Simulation summary

a (101)-oriented FePt$_{5}$ surface in P4/mmm (8.0 Å thick) was studied in MACE-MPA-0 (machine-learned potential), where its surface energy γ equals 1.95 J/m². Within r2SCAN meta-GGA, a (10$\bar{1}$0)-oriented Hf$_{4}$CN$_{3}$ surface in P$\bar{3}$m1 (13.6 Å thick) is found to have a surface energy γ of 2.42 J/m². a (100)-oriented Cs$_{2}$Rb$_{2}$OAt$_{2}$ surface in I4/mmm (14.2 Å thick) was studied in r2SCAN meta-GGA, where its surface energy γ equals 0.17 J/m². Within r2SCAN+SOC, a (100)-oriented UBC surface in Cmcm (5.4 Å thick) (remark: doubtful: it includes the strain energy of another functional's geometry) is found to have a surface energy γ of 2.90 J/m².